Calculated properties

At the r2SCAN+SOC level, Ti$_2$NbIr (space group #131) shows a formation enthalpy of -0.60 eV per atom.

At the PET-OMat-S (machine-learned potential) level, CsGaBr3 (space group C2/m) shows a formation enthalpy of -1.42 eV per atom.

According to LDA, Ti5NbN6 (space group P-3m1) (remark: doubtful: it includes the strain energy of another functional's geometry) has a formation enthalpy of -2.05 eV per atom.

At the PBEsol level, CsLaSe$_2$O$_8$ (space group #164) shows a formation enthalpy of -1.61 eV per atom.

According to r2SCAN+SOC, Sc$_3$LiAl$_2$ (space group #123) has a formation enthalpy of -0.30 eV per atom.

At the PBEsol level, LiPdH (space group #123) shows a formation enthalpy of -0.45 eV per atom.

According to PET-OMat-S (machine-learned potential), ordered Sn$_{1.5}$Ge$_{1.5}$Pb$_2$ (space group #160) has a formation enthalpy of 0.20 eV per atom.

According to r2SCAN+rVV10, dicopper oxide (space group #63) has a formation enthalpy of -0.39 eV per atom. When Cu2O (Pn-3m) is measured, the formation enthalpy is -170.7 kJ/mol, or -0.5897 eV/atom (298 K).

According to HSE06, CuYTe2 (space group I-42d) has a formation enthalpy of -0.92 eV per atom.

At the LAK level, MoTaV$_2$Ge$_2$ (space group #99) shows a formation enthalpy of -0.27 eV per atom.

According to r²SCAN, CdZr$_2$Al (space group #123) has a formation enthalpy of -0.35 eV per atom.

At the r²SCAN level, V2Al3 (space group C2/m) shows a formation enthalpy of -0.28 eV per atom.

According to SCAN, CoCuAl (space group #129) (remark: doubtful: it includes the strain energy of another functional's geometry) has a formation enthalpy of -0.34 eV per atom.

According to AM05, SrRuHgH$_6$ (space group #160) has a formation enthalpy of -0.31 eV per atom.

At the SevenNet-0 (machine-learned potential) level, Sc$_3$RuGa$_3$Ge$_2$ (space group #189) shows a formation enthalpy of -0.72 eV per atom.

According to LAK, InGa$_5$Sb$_6$ (space group #157) (remark: doubtful: it includes the strain energy of another functional's geometry) has a formation enthalpy of -0.26 eV per atom.